DFT results

PBE predicts that HfVO4 (Cmmm) (uniaxial [001] strain of -1.5%, laterally clamped) has a net magnetic moment μ of 0.17 Bohr magnetons per atom.

PBE gives L10 TiGa (P4/mmm) (+2.4% biaxial strain in the (001) plane) (remark: without LO-TO splitting) a highest Γ-point phonon frequency of 237 cm⁻¹.

PBEsol predicts that CoNiGeSi (Pmm2) (+1.6% uniaxial strain along [001]) has a density of states within about 0.2 eV of the Fermi energy of 0.520 states/eV per atom, a mean Fermi velocity ⟨vF⟩ of 3.147 10⁵ m/s, a strain energy Es of 2.705 meV atom⁻¹ and an axial stress under uniaxial loading (tensile positive) of 4.407 GPa.

vdW-DF-cx gives SnSi2O6 (C2) (-2.4% biaxial strain in the (001) plane) a CBM effective mass of 0.57 m_e.